Computed values

compound	symmetry	theory	average second-order on-site IFC of Fr atoms [N/m]	average second-order on-site IFC of S atoms [N/m]
orthorhombic Fr$_{2}$S$_{2}$	#71	r²SCAN+rVV10	31	97